Computed values

| crystal | symmetry | case | theory | remark | result |
|---|---|---|---|---|---|
| TaNbRu5Co | Immm | +1.5% uniaxial strain along [100] | GGA-PBE | - | DOS within ~0.2 eV of EF 1.179 states/eV per atom; E_strained − E_unstrained 3.219 meV per atom; tension-positive uniaxial stress 4.647 GPa |
| trigonal Ti₂SSe₃ | P3m1 | - | PBE+D3(BJ) | doubtful | DOS within ~0.2 eV of EF 0.292 states/eV per atom |
| trigonal NbZrC | P3m1 | - | GGA-PBEsol | - | DOS within ~0.2 eV of EF 1.009 states/eV per atom; mean magnitude of the group velocity on the Fermi surface 2.712 10⁵ m/s |
| CsCl-type cobalt aluminide | - | external pressure of 6 GPa | AM05 | - | DOS within ~0.2 eV of EF 0.385 states/eV per atom; mean magnitude of the group velocity on the Fermi surface 3.056 10⁵ m/s |
| TaTe₂ (tantalum ditelluride) | - | 2D slab | WC | - | DOS within ~0.2 eV of EF 0.971 states/eV per atom |
| orthorhombic FeCoPtNi | Pmmm | applied [001]–[010] shear of +3.6% | GGA-PBEsol | - | DOS within ~0.2 eV of EF 0.724 states/eV per atom; electron spin polarization in an energy window around EF -41.27 %; max. atomic spin moment ms 2.843 μ_B; E_strained − E_unstrained 7.606 meV per atom; shear stress σs 5.577 GPa |
| Pt2Si3 | P63/mmc | +2% uniaxial strain along [1-100] | GGA-PBE | - | DOS within ~0.2 eV of EF 0.306 states/eV per atom; E_strained − E_unstrained 1.418 meV per atom; tension-positive uniaxial stress 1.601 GPa |
| TiMoSi | P-62m | - | DFT-LDA | - | DOS within ~0.2 eV of EF 0.931 states/eV per atom |
| Hf3ZrCN3 | Amm2 | - | GGA-PBEsol | - | DOS within ~0.2 eV of EF 0.280 states/eV per atom |
| Ru2Cu3 | R-3m | -0.5% biaxial strain in the (0001) plane | GGA-PBE | - | DOS within ~0.2 eV of EF 0.766 states/eV per atom |
| trigonal PtMoSe₄ | P3m1 | - | rev-vdW-DF2 | doubtful | DOS within ~0.2 eV of EF 0.232 states/eV per atom |
| tetragonal Pb₂Si₃Ge₅ | I-4m2 | in the Sn₂Si₃Ge₅ lattice | GGA-PBEsol | - | DOS within ~0.2 eV of EF 0.084 states/eV per atom |
| rhombohedral Cd₂SSe | R-3m | - | GGA-PBE | doubtful | DOS within ~0.2 eV of EF 0.108 states/eV per atom |
| tetragonal LaCu₂Si₂ | I4/mmm | +3% [110] uniaxial strain | GGA-PBE | - | DOS within ~0.2 eV of EF 0.297 states/eV per atom |
| orthorhombic BiSbSeTe₂ | Imm2 | - | GGA-PBEsol | - | DOS within ~0.2 eV of EF 0.648 states/eV per atom |
| KHg | P-1 | -1.5% biaxial strain in the (001) plane | GGA-PBE | - | DOS within ~0.2 eV of EF 0.452 states/eV per atom |
| rhombohedral TiTaC₂ | R-3m | in the ZrTaC₂ lattice | GGA-PBEsol | - | DOS within ~0.2 eV of EF 0.336 states/eV per atom; mean magnitude of the group velocity on the Fermi surface 6.128 10⁵ m/s |
| L12 Mg3In | Pm-3m | - | revPBE | - | DOS within ~0.2 eV of EF 0.415 states/eV per atom; mean magnitude of the group velocity on the Fermi surface 10.41 10⁵ m/s |
| RhAuCd4 | I422 | - | GGA-PBEsol | - | DOS within ~0.2 eV of EF 0.219 states/eV per atom |
| CoAl7 | Pmmm | - | GGA-PBEsol | - | DOS within ~0.2 eV of EF 0.357 states/eV per atom |
| Nb3Rh | Pm-3n | +1.6% biaxial strain in the (001) plane | LDA (VWN) | - | DOS within ~0.2 eV of EF 0.800 states/eV per atom |
| orthorhombic SrPt₃O₆ | Cmmm | - | rev-vdW-DF2 | - | DOS within ~0.2 eV of EF 0.155 states/eV per atom |
| trigonal PbZrNBi | P3m1 | - | GGA-PBE | - | DOS within ~0.2 eV of EF 0.413 states/eV per atom; mean magnitude of the group velocity on the Fermi surface 8.273 10⁵ m/s |
| tetragonal Ni₆MgAlC₂ | P4/mmm | external pressure of 5 GPa | GGA-PBE | - | DOS within ~0.2 eV of EF 0.540 states/eV per atom |